Computed values

## formation of Ta(CH3O)(NH)* and CH3OH* from Ta(CH3O)2(NH)* and H* on the nitrogen-terminated (10-11) facet of ε-TaN
RPBE//rev-vdW-DF2 results
remark: the saddle is only one stage's, and another may be higher; DFT didn't follow the whole path
activation energy Ea (reference: reactants adsorbed separately): 2.77 eV